First-principles data

1. MnSe (space group P63/mmc), +0.5% uniaxial strain along [0001]: GGA-PBEsol lowest ω$_{opt}$(Γ) (< 0 if imaginary) 98.66 cm-1
2. Hf3Sn3N8 (space group P-6), on the lattice of Ge3Sn3N8: GGA-PBE lowest ω$_{opt}$(Γ) (< 0 if imaginary) -223.8 cm-1
3. CoNiTe2 (space group P-3m1), -1% uniaxial strain along [0001]: GGA-PBE lowest ω$_{opt}$(Γ) (< 0 if imaginary) 87.56 cm-1
4. CuPt-ordered Ga$_{2}$PAs: GFN1-xTB (tight binding) lowest ω$_{opt}$(Γ) (< 0 if imaginary) 58.86 cm-1